Simulation summary

formula  space group  system  functional  remark  result
Ti₂PdCu₂  P4/nmm, #129  (1 1 0) surface, 6.7 Å film  HSE06 hybrid DFT  doubtful: it includes the strain energy of another functional's geometry  surface energy γ 1.9 J m-2
LiCaSb  Pnma, #62  neutral V_Li, 24-atom cell  r2SCAN meta-GGA  -  calculated largest E_g near the Fermi energy 0.951 eV; calculated highest occupied to lowest unoccupied eigenvalue gap 0.000 eV
Ba₃Sr₃AgZn₂  P31m, #157  Hg_Zn, 1 in 6  HSE06 hybrid DFT  -  density of electronic states g(E) within roughly 0.4 eV on either side of the Fermi level 1.064 states/eV per atom
Sr4Ca3  I4/mmm  (101) surface, 9.1 Å film  r2SCAN meta-GGA  -  surface energy γ 0.4 J m-2